At the DFT-HSE06 level, orthorhombic YInO₃ shows a net magnetic moment μ of 0.0 μB/atom.
At the DFT-r2SCAN level, SrCa3O4 (space group Pm-3m) shows a net magnetic moment μ of 0.0 μB/atom.
According to r²SCAN+rVV10, KLa₃PdPtTe₃ (space group P3̄m1) has a net magnetic moment μ of 0.0 μB/atom.
At the r²SCAN+U level, Sr₃₉LaCu₁₅HgO₆₄ (space group P1) shows a net magnetic moment μ of 0.0 μB/atom.
At the DFT-r2SCAN level, Ta6Nb2PbSnB8 (space group Imm2) shows a net magnetic moment μ of 0.0 μB/atom.
According to r²SCANh, ZnBeSi2N4 (space group I-4) has a net magnetic moment μ of 0.0 μB/atom.
According to r²SCAN+rVV10, InGeAsS (space group P63mc) has a net magnetic moment μ of 0.0 μB/atom.
At the DFT-HSE06 level, KAg₂PS₄ (space group I4̄2m) shows a net magnetic moment μ of 0.0 μB/atom.
According to r²SCAN+rVV10, W₂SbTe₃ (space group Pmn2₁) has a net magnetic moment μ of 0.0 μB/atom.
At the DFT-r2SCAN level, alpha-AgSO₄ (space group C2/c) shows a net magnetic moment μ of 0.0 μB/atom.
According to DFT-r2SCAN, MoPt₂ (space group P2/m) has a net magnetic moment μ of 0.0 μB/atom.
According to DFT-r2SCAN, Ti₂TaAu₂N₂ (space group P6₃/mmc) has a net magnetic moment μ of 0.0 μB/atom.
At the DFT-r2SCAN level, Nb₃Ir₅ (space group I4/mmm) shows a net magnetic moment μ of 0.0 μB/atom.
At the r²SCANh level, Ba6SrZnSn8O24 (space group Amm2) shows a net magnetic moment μ of 0.0 μB/atom.
At the DFT-r2SCAN level, Sn₃VMo₃SbO₁₆ (space group Cmm2) shows a net magnetic moment μ of 0.0 μB/atom.
According to r²SCAN+rVV10, Li₄CdGe₂Te₂Se₅ (space group Cc) has a net magnetic moment μ of 0.0 μB/atom.
According to DFT-r2SCAN, NiZrTe₂ (space group Pmna) has a net magnetic moment μ of 0.0 μB/atom.
At the DFT-r2SCAN level, GaWN₃ (space group Cc) shows a net magnetic moment μ of 0.0 μB/atom.
At the DFT-r2SCAN level, Pd2Cu5Hg2 (space group Cmmm) shows a net magnetic moment μ of 0.0 μB/atom.
At the r²SCAN0 level, Na₂Ca₃(BN₂)₂(CN₂) (space group P4₂/nnm) shows a net magnetic moment μ of 0.0 μB/atom.
At the r²SCAN+U level, AlV₃O₉ (space group P6̄c2) shows a net magnetic moment μ of 0.0 μB/atom.
According to DFT (LDA), Mo₂RuB₂ (space group P4/mbm) has a net magnetic moment μ of 0.0 μB/atom.
According to DFT-r2SCAN, La₅Ni₆MoN₁₈ (space group Cm) (remark: the magnetic order is undecided) has a net magnetic moment μ of 0.0 μB/atom.
According to DFT-r2SCAN, BaPtSi (space group P2₁3) has a net magnetic moment μ of 0.0 μB/atom.